Q: What does HSE12s give for a 2D form of ZrSeHI in R3m (1-layer)?
A: The calculated electronic band gap is 2.58 eV.

Experiment gives bulk Ga0.5In0.5Sb (alloy, F-43m) a band gap of 0.34 eV.
Task: estimate the HSE06 hybrid DFT result for a (110)-oriented surface of InGaSb₂ in I-42d (slab thickness = 13.4 Å).
Answer: calculated electronic band gap 1.07 eV